Calculations on the elementary step C2H5* + O* → C2H4* + OH* on Ru(0001) with optB88-vdW//rev-vdW-DF2 (remark: the same calculation in rev-vdW-DF2 missed its lab check) yield an activation barrier from the separately adsorbed reactants of 1.27 eV.